Calculated properties

PBEsol on r2SCAN geometries predicts that a substitutional Cr impurity at the Ti site in TiB2 (P6/mmm) has a magnetic moment on the Cr atom of 0 Bohr magnetons.
PBEsol on r2SCAN geometries gives Cr migration by the vacancy mechanism in Ti3SiC2 (P63/mmc) (on Si's site, paired with a vacancy of Si) a magnetic moment of Cr in the lowest-energy state of 1.60 Bohr magnetons.